Calculated properties

According to r2SCAN+rVV10, Pb$_{2}$RaAs$_{2}$ in R$\bar{3}$m has a heat of formation of -0.63 eV per atom.

At the r2SCAN level, SmTcPO in P4/nmm shows a heat of formation of -2.08 eV per atom.

According to r2SCAN, MoTi$_{2}$GeC$_{2}$ in P6$_{3}$/mmc has a heat of formation of -0.63 eV per atom.

At the r2SCAN level, Ti2W3Ni in P4/mmm shows a heat of formation of -0.14 eV per atom.

According to r2SCAN, Nb$_{3}$Ba$_{2}$RbO$_{10}$ in Cmcm has a heat of formation of -3.05 eV per atom.

According to r2SCAN, MnRuAl2 in P4/mmm has a heat of formation of -0.57 eV per atom.

According to PBEsol, RhLaP in P$\bar{6}$m2 has a heat of formation of -1.25 eV per atom.

At the PBEsol level, Li7Rh in Fm-3m shows a heat of formation of 0.01 eV per atom.

At the HSE06+D3 level, Li$_{2}$NaSF in P4/mmm shows a heat of formation of -2.00 eV per atom.

At the r2SCAN+rVV10 level, AgLaSiS$_{4}$ in Ama2 shows a heat of formation of -1.32 eV per atom.

According to r2SCAN+rVV10, NiCs$_{3}$H$_{4}$F in P4/mmm has a heat of formation of -0.83 eV per atom.

According to PBE, ZnCa$_{2}$Si$_{3}$N$_{6}$ in P1 has a heat of formation of -1.05 eV per atom.

At the r2SCAN+rVV10 level, AuTe₂Br in Cmcm shows a heat of formation of -0.23 eV per atom.

According to r2SCAN, Nb$_{2}$Se$_{3}$ in P2$_{1}$/m has a heat of formation of -1.00 eV per atom.

According to r2SCAN, Zn$_{7}$CaO$_{8}$ in P3m1 has a heat of formation of -1.79 eV per atom.

According to r2SCAN, TiZrGeH in I4/mmm has a heat of formation of -0.68 eV per atom.

According to PBEsol, Ru$_{2}$YAs$_{2}$ in I4/mmm has a heat of formation of -0.73 eV per atom.

According to r2SCAN, BiBeO2F in P4mm has a heat of formation of -2.15 eV per atom.

According to r2SCAN, AgSnSbSe3 in Pmn21 has a heat of formation of -0.29 eV per atom.

According to r2SCAN, Zr$_{3}$Ca$_{5}$F$_{22}$ in P2$_{1}$2$_{1}$2 has a heat of formation of -4.18 eV per atom.

At the r2SCAN level, AgKC$_{2}$ in P4/mmm shows a heat of formation of 0.32 eV per atom.

At the r2SCAN level, Ti$_{11}$Li$_{4}$B$_{6}$O$_{12}$ in P$\bar{6}$2m shows a heat of formation of -2.37 eV per atom.

According to r2SCAN, AgLiTe in Pnma has a heat of formation of -0.62 eV per atom.

According to r2SCAN+rVV10, Cu$_{2}$WSe$_{4}$ (copper tungsten selenide) in I$\bar{4}$2m has a heat of formation of -0.36 eV per atom.